Simulation summary

formula  symmetry  system  method  remark  result
GaFeMn2  Fm-3m, #225  (110) facet, 6.1-Å-thick slab  PBEsol+DMFT  -  largest lasting moment of a d shell in the paramagnet 3.394 μB; largest instantaneous moment of a d shell 3.573 μB
Al5Co6Ge  Cmmm, #65  cobalt-site copper (14-fold site), 16.7% Cu substitution  PBEsol+DMFT  -  largest lasting moment of a d shell in the paramagnet 0.299 μB; largest instantaneous moment of a d shell 1.341 μB
CrIr3  Pm-3m  Ag substituting for Cr, 1 in 8  PBEsol+DMFT  -  largest lasting moment of a d shell in the paramagnet 1.349 μB; largest instantaneous moment of a d shell 2.392 μB
Mg3MnN3  P3  neutral Mn-on-Mg antisite, 42-atom cell  PBEsol+DMFT  -  largest lasting moment of a d shell in the paramagnet 4.139 μB; largest instantaneous moment of a d shell 4.252 μB
Cu2Sb-type manganese aluminum germanide  -  aluminum-site cobalt, 12.5% Co substitution  PBEsol+DMFT  -  largest lasting moment of a d shell in the paramagnet 2.206 μB; largest instantaneous moment of a d shell 2.744 μB
In2CrSbO8  Cmmm, #65  oxygen-site sulfur (next to 1 Cr), site fraction 1/16  PBEsol+DMFT  -  largest lasting moment of a d shell in the paramagnet 1.757 μB; largest instantaneous moment of a d shell 2.336 μB
Zn2Fe2OTe3  P222_1, #17  -  PBEsol+DMFT  -  largest lasting moment of a d shell in the paramagnet 2.425 μB; largest instantaneous moment of a d shell 2.644 μB
AlCr6Ge  Pm-3, #200  -  PBEsol+DMFT  -  largest lasting moment of a d shell in the paramagnet 0.197 μB; largest instantaneous moment of a d shell 1.966 μB; mass enhancement of the quasiparticles 1.281
rhombohedral NiLaO3  -  -  PBEsol+DMFT  -  largest lasting moment of a d shell in the paramagnet 0.584 μB; largest instantaneous moment of a d shell 1.357 μB
CsCl-type cobalt monosilicide  Pm-3m, #221  -  PBEsol+DMFT  -  largest lasting moment of a d shell in the paramagnet 0.260 μB; largest instantaneous moment of a d shell 1.311 μB
GaCoRhFe  F-43m, #216  -  PBEsol+DMFT  -  largest lasting moment of a d shell in the paramagnet 2.783 μB; largest instantaneous moment of a d shell 2.946 μB
Pd2GdSi  Pnma, #62  -  PBEsol+DMFT  -  largest lasting moment of a d shell in the paramagnet 0.019 μB; largest instantaneous moment of a d shell 0.756 μB; mass enhancement of the quasiparticles 1.011
GaMnCu2Se4  I-42m, #121  -  PBEsol+DMFT  -  largest lasting moment of a d shell in the paramagnet 4.231 μB; largest instantaneous moment of a d shell 4.308 μB
CoIr2Ru  I4/mmm, #139  (100) facet, 5.6-Å-thick slab  PBEsol+DMFT  -  largest lasting moment of a d shell in the paramagnet 0.779 μB; largest instantaneous moment of a d shell 1.673 μB; mass enhancement of the quasiparticles 1.492
V2CrS4  P-1, #2  vanadium-site zirconium, site fraction 1/8  PBEsol+DMFT  -  largest lasting moment of a d shell in the paramagnet 2.871 μB; largest instantaneous moment of a d shell 3.190 μB
Ga10CuFe3Ba2  Cm, #8  -  PBEsol+DMFT  -  largest lasting moment of a d shell in the paramagnet 0.941 μB; largest instantaneous moment of a d shell 1.916 μB; mass enhancement of the quasiparticles 1.742
InCrS3  Cmc21  sheet, 2 layers  PBEsol+DMFT  -  largest lasting moment of a d shell in the paramagnet 3.151 μB; largest instantaneous moment of a d shell 3.353 μB
vanadium disilicide  P3_212, #153  vanadium-site lead, site fraction 1/9  PBEsol+DMFT  -  largest lasting moment of a d shell in the paramagnet 0.248 μB; largest instantaneous moment of a d shell 1.860 μB
A15 RhCr3  -  rhodium-site cobalt, site fraction 1/8  PBEsol+DMFT  doubtful: the result may owe much to the strain of another method's geometry  largest lasting moment of a d shell in the paramagnet 1.053 μB; largest instantaneous moment of a d shell 2.376 μB
RhPtNiGa  F-43m  Mn substituting for Pt, 1 in 8  PBEsol+DMFT  -  largest lasting moment of a d shell in the paramagnet 3.682 μB; largest instantaneous moment of a d shell 3.818 μB
NiSe  P63/m  -  PBEsol+DMFT  -  largest lasting moment of a d shell in the paramagnet 0.080 μB; largest instantaneous moment of a d shell 1.073 μB; mass enhancement of the quasiparticles 1.391
Hf3Ta2NbC6  P-1  -  PBEsol+DMFT  -  largest lasting moment of a d shell in the paramagnet 0.062 μB; largest instantaneous moment of a d shell 1.651 μB
CoFe3Ta2  -  (10-10) surface slab, approximately 12 Å thick, indexed in the ordered unit cell, with Mo on the outermost Fe sites  PBEsol+DMFT  -  largest lasting moment of a d shell in the paramagnet 0.951 μB; largest instantaneous moment of a d shell 2.038 μB; mass enhancement of the quasiparticles 1.807
MoTa4  I4/m, #87  (100) facet, 7.3-Å-thick slab  PBEsol+DMFT  -  largest lasting moment of a d shell in the paramagnet 0.155 μB; largest instantaneous moment of a d shell 1.787 μB; mass enhancement of the quasiparticles 1.043
TiMoC  R3m  -  PBEsol+DMFT  -  largest lasting moment of a d shell in the paramagnet 0.114 μB; largest instantaneous moment of a d shell 1.752 μB; mass enhancement of the quasiparticles 1.120
vanadium dioxide(R)  -  -  PBEsol+DMFT  -  largest lasting moment of a d shell in the paramagnet 0.643 μB; largest instantaneous moment of a d shell 1.574 μB; mass enhancement of the quasiparticles 1.991
CoFeVTi  F-43m, #216  -  PBEsol+DMFT  -  largest lasting moment of a d shell in the paramagnet 0.716 μB; largest instantaneous moment of a d shell 1.964 μB
Fe5Co3Pt8  Pm  -  PBEsol+DMFT  -  largest lasting moment of a d shell in the paramagnet 2.654 μB; largest instantaneous moment of a d shell 2.864 μB
Co3N  P6322  As substituting for N, 1 in 6  PBEsol+DMFT  -  largest lasting moment of a d shell in the paramagnet 0.651 μB; largest instantaneous moment of a d shell 1.597 μB
Zr2TiSn2Se10  P3m1  Al substituting for Sn (site 1 of 2), 1 in 6  PBEsol+DMFT  -  largest lasting moment of a d shell in the paramagnet 0.047 μB; largest instantaneous moment of a d shell 1.447 μB
SnFeRuZr  F-43m, #216  (110) facet, 4.4-Å-thick slab  PBEsol+DMFT  -  largest lasting moment of a d shell in the paramagnet 1.605 μB; largest instantaneous moment of a d shell 2.219 μB; mass enhancement of the quasiparticles 2.746
Ir3VY2  R-3m, #166  -  PBEsol+DMFT  -  largest lasting moment of a d shell in the paramagnet 0.233 μB; largest instantaneous moment of a d shell 1.836 μB; mass enhancement of the quasiparticles 1.109